AgTiS₂ (P6₃/mmc, #194), (101̄0) surface
functional: r2SCAN
work function: 4.8 eV

Ti3TaS4 (P-6m2)
functional: r2SCAN
calculated band gap: 0.0 eV

wurtzite AlP (P63mc)
functional: an optimally tuned hybrid (PBE-based)
calculated excess of the least direct gap over the band gap, by the optimally tuned hybrid: 0.55 eV
tuned share of exact exchange at short range: 28.6 %
spread of the Wannier function that it's tuned on: 2.76 Å²

Cs₂NiTe₂ (Pbam, #55), temperature: 600, bands: hse06, carriers: electrons, doping: 21
functional: AMSET (r²SCAN's bands fitted to HSE06's, with spin-orbit coupling)
share of polar phonons in the pure crystal's scattering of electrons at 600 K: 94 %

Ba₃BiN (R3̄m, #166)
functional: r²SCAN+rVV10
density: 6.27 g/cm³
energy above competing phases: 17 meV/atom
cohesive energy: 3.87 eV/atom

CsZnBi₂ (I4/mmm, #139)
functional: r2SCAN
volume: 38 Å³/atom

Pb₂Bi₂Ti₄O₁₃ (Imm2, #44)
functional: r²SCANh
remark: without LO-TO splitting
top optical phonon: 843 cm-1

Tl2BaTe2 (R-3m)
functional: HSE06 with spin-orbit coupling where it matters, at 300 K
density-of-states mass of the holes in HSE06: 0.31 mₑ
density-of-states mass of the electrons in HSE06: 1.74 mₑ

CuAlSi₂As₄ (I4̄, #82)
functional: r2SCAN
highest zone-centre line's slope with pressure: 5.37 cm⁻¹ per GPa
highest zone-centre line's Grüneisen parameter: 1.09
highest Raman-active line's slope with pressure: 5.37 cm⁻¹ per GPa
least Grüneisen parameter of a zone-centre line above 50 cm⁻¹: -1.15
bulk modulus under hydrostatic pressure: 82 GPa
highest vibration at Γ, without the longitudinal shift: 408 cm⁻¹

Sn₂TaSe₂ (Fmm2, #42)
functional: r2SCAN
least plasma energy over polarisations: 2.66 eV
ratio of the second-greatest to the greatest of the three principal plasma energies: 0.85
share of sunlight that a flat surface absorbs: 35 %
transmittance of daylight through a film 10 nm thick: 35 %
plasmonic quality −ε1/ε2 at 633 nm: 0.59
reflectance at 633 nm: 63 %

NiPtS₂ (Pmna, #53), (010) surface, no spin
functional: r2SCAN
surface energy: 0.9 J/m2

In₄Se₃S₂ (C2/m, #12), (203̄) surface
functional: r²SCAN+rVV10
surface energy: 0.3 J/m2

YBi₇Au₈O₂₄ (Pm, #6)
functional: r2SCAN
shear modulus: 38 GPa
Young's modulus: 100 GPa

ordered In₀.₂Al₀.₈N (Cmc2₁, #36)
functional: fully quasi-harmonic phonons in HSE06 (with r²SCAN's k-mesh correction)
mean linear thermal expansion at 300 K in the full quasi-harmonic approximation by HSE06: 3.1 10⁻⁶/K

Na₂TiF₆ (R3, #146)
functional: r2SCAN
electronic permittivity: 2.00
lowest optical vibration at Γ: 92 cm⁻¹
highest vibration at Γ, with the longitudinal shift: 682 cm⁻¹
mean frequency of the polar vibrations: 193 cm⁻¹

CoFe₂S₃ (Imm2, #44)
functional: r2SCAN
density: 3.98 g/cm³
energy above competing phases: 38 meV/atom
cohesive energy: 4.32 eV/atom

RbK₃O (Cmcm, #63), spin-orbit: if heavy
functional: r2SCAN
phonon-limited resistivity at 300 K along the best direction in r2SCAN, with any correction for spin-orbit coupling: 42.55 μΩ cm
ratio of the highest to the lowest resistivity by direction in r2SCAN, with any correction for spin-orbit coupling: 2.00
phonon-limited resistivity at 77 K by Ziman's formula in r2SCAN, with any correction for spin-orbit coupling: 12.77 μΩ cm
rise of the phonon-limited resistivity with temperature at 300 K in r2SCAN, with any correction for spin-orbit coupling: 0.343 % per K
Drude lifetime of the electrons at 300 K in r2SCAN, with any correction for spin-orbit coupling: 26.4 fs
plasma energy in r2SCAN, with any correction for spin-orbit coupling: 1.82 eV

Y₂ScCu₁₅ (P6/mmm, #191), spin-orbit: if heavy
functional: r2SCAN
resistivity at 300 K of a square wire 8 nm wide in r2SCAN, with any correction for spin-orbit coupling: 11.9 μΩ cm

HgZnSi2As3P (P1)
functional: r²SCANh
remark: without LO-TO splitting
top optical phonon: 464 cm-1

Ti₈NbGa₂SbH₃ (P4/mmm, #123)
functional: PBEsol
calculated band gap: 0.0 eV

ScTiFeCo (F4̄3m, #216)
functional: r2SCAN
bulk modulus: 123 GPa

β-YF₃
functional: HSE06+D3
energy of formation: -4.4 eV/atom
lab value: formation enthalpy = -1718.4 kJ/mol, or -4.4525 eV/atom (298 K)

Co₆Ni₉Ga (R3̄m, #166)
functional: r2SCAN
volume: 11 Å³/atom

HgPtTe2Cl2 (P3121)
functional: r²SCAN+rVV10
net moment: 0.0 μB/atom